According to PBEsol, KRbAu2O4 (space group Amm2, no. 38) has an electron effective mass of 1.52 m_e.

According to PBEsol, TiWC (space group P3m1, no. 156) has a formation energy of -0.52 eV/atom.